Task: estimate the r²SCAN with semicore states result for a Ga atom (bonded to 4 O at 1.83 to 1.91 Å) in amorphous InGaZnO4 (defect-free, quenched sample 2) (remark: such values missed their lab check; a learned potential made the glass).
Answer: ⁷¹Ga quadrupolar coupling constant C_Q 18.0 MHz